First-principles data

| crystal | space group | functional | cohesive energy E_coh [eV atom⁻¹] |
|---|---|---|---|
| ZrCl3 | #193 | r2SCAN+rVV10 | 4.59 |